Simulation summary

BaCl2, (10-10) film, about 14 Å thick, with Br for the outermost Cl by PBEsol -> ionization energy 6.91 eV
NbWGeSi3 [Pm], neutral W vacancy (next to 4 Ge and 6 Si), 24-atom cell, from the pure elements by PBEsol -> formation enthalpy 3.69 eV
Pb<sub>3</sub>ZrTi<sub>2</sub>O<sub>9</sub> [#25], neutral Zr<sub>Pb</sub> (site 2 of 2), 30-atom supercell, referenced to the pure elements by r²SCAN (remark: doubtful: it includes the strain energy of another functional's geometry) -> formation enthalpy -2.12 eV
InAlS<sub>3</sub> [#148], Hg<sub>Al</sub>, 1 out of 6 by PBE (remark: doubtful: the moment doesn't fit the electron count, so bands are partly filled on this k-mesh) -> total magnetic moment per cell 0.751 μB, highest spin magnetic moment among all atomic sites 0.071 μB
GaAlO<sub>3</sub> [#148] by PBE+D4 (remark: doubtful: it includes the strain energy of another functional's geometry) -> E<sub>f</sub> -2.51 eV per atom
SnPt<sub>2</sub>Se<sub>6</sub> [#148] by PBE+D3(BJ) -> ρ<sub>calc</sub> 8.405 g/cc, average nearest-neighbor distance 2.550 Å, a-axis length 6.588 Å, c-axis lattice parameter 15.50 Å, mean Pt–neighbor distance (6 nearest neighbors) 2.534 Å, mean Sn–neighbor distance (6 nearest neighbors) 2.722 Å
(11-20)-oriented GaAl<sub>2</sub>P<sub>3</sub> surface [#156], 7.7-Å-thick slab by HSE06 -> calculated bandgap energy 2.04 eV
Fe<sub>4</sub>Co<sub>2</sub>NiPd [#51] by PET-OMat-S (machine-learned potential) (remark: doubtful: it relaxed to a cell whose proportions differ from the given one's by over 8%) -> E<sub>f</sub> 0.02 eV per atom
NiCo2S4 [I41/amd], Cu substituting for Ni, 1 in 4 by PBEsol -> a-axis length 6.521 Å, c-axis lattice parameter 9.236 Å, average distance from the impurity site to the 4 nearest atoms 2.205 Å, change in average atomic volume 1.067 %
Ga<sub>2</sub>HfMoO<sub>8</sub> [#8] by r²SCAN -> mean Ga–neighbor distance (5 nearest neighbors) 1.961 Å
LuBa<sub>2</sub>Cu<sub>3</sub>O<sub>6</sub> [#123], neutral Lu<sub>i</sub>, 48-atom supercell, referenced to the pure elements by r2SCAN+rVV10 (remark: doubtful: it includes the strain energy of another functional's geometry) -> formation enthalpy -0.75 eV
(11-20)-oriented YTaC<sub>2</sub> surface [#166], 6.5-Å-thick slab by LDA -> work function Φ 3.32 eV
Hf<sub>2</sub>TiN<sub>2</sub> [#10] by PBEsol -> mean Ti–neighbor distance (3 nearest neighbors) 2.127 Å
Hf2TiS3Se3 [Cm], sheet, 2 layers by LDA (remark: doubtful: the gap is so narrow that the bands may be crossed or inverted) -> calculated bandgap energy 0.14 eV
(100)-oriented In<sub>2</sub>GaAs<sub>3</sub> surface [#44], 4.3-Å-thick slab by PBEsol (remark: doubtful: it includes the strain energy of another functional's geometry) -> surface energy per unit area 0.51 J m-2
WMoS2Te2 [P-6m2], Al substituting for Mo, 1 in 4 by LDA (remark: doubtful: it includes the strain energy of another functional's geometry) -> substitution energy 2.06 eV
(110)-oriented AlAs surface, 6.1-Å-thick slab by PBE -> surface energy per unit area 0.76 J m-2
Ni4AuCuSn2 [R-3m] by LDA -> density of states within about 0.4 eV of the Fermi energy 0.526 states/eV per atom
NaCd<sub>2</sub>Ga [#216] by MACE-MPA-0 (machine-learned potential) -> cell volume per atom 22.6 Å³ per atom
SnSi<sub>2</sub>Ge<sub>3</sub> [#156], neutral Si<sub>Ge</sub> (next to 4 Si), 24 atoms per supercell by vdW-DF-C09 -> density of states within about 0.4 eV of the Fermi energy 0.080 states/eV per atom
Ge<sub>5</sub>SiAsP<sub>5</sub>, neutral As<sub>P</sub> (site 3 of 5) in a sheet, 36 atoms per supercell by PBEsol (remark: doubtful) -> ionization energy 5.57 eV
orthorhombic perovskite CaZrS<sub>3</sub> by PBE -> E<sub>f</sub> -1.76 eV per atom
Ti<sub>8</sub>Mn<sub>4</sub>BeOs<sub>3</sub> [#221] by PBE -> E<sub>f</sub> -0.41 eV per atom
Sn3GeS2Se6, sheet by HSE06 (remark: doubtful) -> EA 5.25 eV